Computed values

Formula & Symmetry & System & Functional & Remark & Result \\
\hline
Hf2ZrMoSe8 & C2/m & - & r2SCAN+rVV10 & doubtful: the cell isn't fully relaxed & density of states within about 0.4 eV of the Fermi level 0.288 states/eV per atom; spin polarisation near the Fermi level 73.80 %; largest spin moment on one atom 1.743 μB \\
CoNi5Al & I4mm & - & GAM & doubtful: it includes the strain energy of another functional's geometry & formation energy -0.13 eV/atom \\
MgCd2Hg2Te5 & C2/m & under an applied pressure of 4 GPa & PBEsol & - & volume 25.4 Å³/atom \\
indium bismuthide (InBi) & P4/nmm & under biaxial strain of +1.5% in the (100) plane & PBEsol+D3(BJ) & - & density of states within about 0.2 eV of the Fermi level 0.282 states/eV per atom; mean Fermi velocity 6.612 10⁵ m/s \\